DFT results

[PBEsol ΔSCF on r2SCAN+rVV10 geometries] β-Si₃N₄(0001) (6.0 NH₂/nm², 6.0 NH/nm²), C atom (in C5H15N2Si; bonded to 3 H and Si) of the adsorbed product of the step N-H* + SiMe2(NMe2)2 → N-SiMe(NMe2)2* + CH4, coverage 0.67 per nm² (remark: its lab check passed, but had no case like this; the product may have lower forms): core-level C 1s binding energy (from the vacuum level of the adsorbate-free surface, calibrated to one measured line) = 288.25 eV
[scalar-relativistic r2SCAN] isolated neutral H–O atom pair, lowest electronic state found, classical scattering by the repulsive part of the potential, O striking H at rest, by laboratory energy (remark: not checked against measurements): nuclear stopping cross section (at 1687 eV) = 70.2 eV Å², nuclear stopping cross section (at 5062 eV) = 85.2 eV Å², nuclear stopping cross section (at 16872 eV) = 71.7 eV Å²